formula  space group  case  theory  energy of formation [eV per atom]  experimental value
calcite-type VBO3  #167  -  r²SCAN0  -2.94  -
ZnV0.5Rh1.5O4  Fd-3m  random alloy  r²SCAN+U  -1.51  -
CeGeOS2  P21/m  -  DFT (r2SCAN)  -1.86  -
Ga2Ba4O  #11  -  r²SCAN+rVV10  -1.03  -
RhPr6Br10  #2  -  r²SCAN+rVV10  -1.84  -
spinel Fe2ZnO4  -  -  HSEsol  -1.74  formation enthalpy = -281.7 kcal/mol (298 K)
C14 Mg2Tm  -  -  DFT (r2SCAN)  -0.07  -
Al2Ca5N4  #64  -  DFT (r2SCAN)  -1.06  -